Simulation summary

Calculations on the manganese–oxygen complex (MnGa–ON) in hexagonal GaN (charge 0, spin 5/2, about Cs symmetry, nucleus: Ga with 4 N at 1.91 to 1.96 Å, 3.16 Å from the atom with the most spin, mean of 2 alike) with HSE06 hybrid DFT yield a ⁶⁹Ga quadrupole coupling constant of -9.30 MHz, a η of 0.38, a net unpaired spin inside the atomic Voronoi polyhedron of 0.009 electrons, a s-orbital spin population in the atom's PAW sphere of 0.002 electrons, an integrated p spin density inside the atomic PAW sphere of 0.002 electrons and a d contribution to the site's PAW-sphere spin magnetisation of 0.002 electrons.

With HSE06 hybrid DFT, we obtain for the beryllium–indium complex (BeGa–InGa) in beta-Ga2O3 (C2/m, No. 12) (charge 0, spin 1/2, on the Ga site with 4 O at a mean 1.84 Å and the Ga site with 6 O at a mean 2.00 Å, about C1 symmetry, nucleus: Ga with 4 O at 1.83 to 1.87 Å, 3.15 Å from the atom with the most spin) a ⁶⁹Ga quadrupole coupling constant of 21.4 MHz, a η of 0.35, a net unpaired spin inside the atomic Voronoi polyhedron of -0.001 electrons and an integrated p spin density inside the atomic PAW sphere of -0.001 electrons.